DFT results

MACE-MPA-0 (machine-learned potential) predicts that TaNb$_3$Sb$_4$ [Pmm2] has a volume per atom of 21.5 Å3/atom.

MACE-MPA-0+D3(BJ) (machine-learned potential) gives In2SeS [Pm] (-3% uniaxial strain along [100], other dimensions held) a strain-induced change in total energy of 6.260 meV/atom and a uniaxial normal stress (compression negative) of -2.375 GPa.

PBEsol predicts that HfTaTiSi6 [P2] has a ΔE$_f$ of -0.61 eV per atom.

PET-MAD-S 1.6 (machine-learned potential) predicts that Ti2Ta [P3m1] has a minimum optical phonon frequency ω$_{min}$ at the Γ point (imaginary modes negative) of 37.43 1/cm.

PET-OMat-S (machine-learned potential) gives Ba$_2$AlPSe$_6$ [P4/mmm] (remark: without LO-TO splitting) a highest-frequency Γ mode without LO–TO splitting of 234 1/cm.

PBEsol+D3(BJ) predicts that RbAgS [P4/nmm] has a Debye temperature (elastic) of 211.1 K.

PBEsol gives Ti$_4$Si$_3$Ge [P2/m] (5 GPa) a computed band-gap energy of 0.00 eV.

HSE06@PBE gives PbSbS$_2$Br [C2/m] (+1% axial strain in the [100] direction) a computed band-gap energy of 1.93 eV.

LAK predicts that YInGa$_2$O$_6$ [P$\bar{3}$m1] ((0001)-plane biaxial strain: +3%, cell clamped out of plane) has a m$_e$* of 0.32 mₑ.

revPBE predicts that ScInN$_2$ [Cmmm] has a computed band-gap energy of 1.07 eV.

MACE-MPA-0 (machine-learned potential) predicts that MnFeNi [Imm2] (ε$_{biax}$ = -2.4% in the (001) plane) has a volume per atom of 10.9 Å3/atom.

PET-OMat-S (machine-learned potential) gives YAu$_4$Al$_8$ [I4/mmm] a minimum optical phonon frequency ω$_{min}$ at the Γ point (imaginary modes negative) of -28.79 1/cm.

rigid-ion Morse (force field) gives TiSn$_3$O$_8$ [Immm] (-1.5% axial strain in the [100] direction) a volume per atom of 11.5 Å3/atom.

rigid-ion Morse (force field) predicts that MgZnO$_2$ [P3m1] (P3m1 configuration, 12% heteroatomic pairs) has a volume per atom of 11.8 Å3/atom.

PBE gives MgZn$_2$S$_2$Se [P3m1] (ε$_{biax}$ = +1.5% in the (0001) plane) a cell length a of 4.040 angstrom, a cell parameter along the c axis of 9.646 angstrom, a theoretical density of 3.632 g/cm^3, a mean nearest-neighbor separation of 2.422 angstrom, a shortest Mg–neighbor distance in the first coordination shell of 2.461 angstrom and a maximum first-shell Mg–neighbour separation r$_{max}$ of 2.473 angstrom.

r2SCAN+rVV10 gives Rb2AgTiF6 [Fm-3m] (remark: doubtful: the average over energy may be far from the value at the Fermi level itself, and can even change the other way) a DOS near E$_F$ (about ±0.2 eV) of 0.768 states/eV per atom.